DFT results

compound & case & theory & average distance between the defect N atom and 3 neighboring Al atoms [Å] & net spin magnetic moment [μB] \\
\hline
sapphire (aluminum(III) oxide) & complex formed by an O-site vacancy and a N dopant on an O site, C1-symmetric defect with net charge +1 & r2SCAN meta-GGA & 1.858 & 0 \\